{"formula": "Sr2ZrRuO6", "sg": "C2/m", "case": "+1.5% uniaxial strain along [100]", "xc": "PBEsol", "net magnetization [Bohr magnetons per atom]": 0.20}
{"formula": "Rb₂MnO₂", "sg": "Pbcn", "xc": "r2SCAN", "net magnetization [Bohr magnetons per atom]": 0.00}
{"formula": "CoPd2Fe", "sg": "P2/m", "xc": "r2SCAN", "net magnetization [Bohr magnetons per atom]": 1.39}
{"formula": "MnFe₂Pd₄Co₅", "sg": "Pmm2", "xc": "LDA", "net magnetization [Bohr magnetons per atom]": 1.54}
{"formula": "FeCo₃", "sg": "Cmmm", "xc": "PBEsol", "net magnetization [Bohr magnetons per atom]": 1.85}
{"formula": "rock salt TmAs", "sg": "Fm3̄m", "xc": "PBEsol", "remark": "doubtful: the cells may be in different spin or electronic states, so their differences needn't come from the stated change", "net magnetization [Bohr magnetons per atom]": 0.79}
{"formula": "HfRuCoNi", "sg": "F4̄3m", "case": "lattice parameters set to TiRuCoNi values", "xc": "PBEsol", "net magnetization [Bohr magnetons per atom]": 0.64}
{"formula": "orthorhombic FeSe", "sg": "Cmme", "xc": "rVV10", "net magnetization [Bohr magnetons per atom]": 0.00}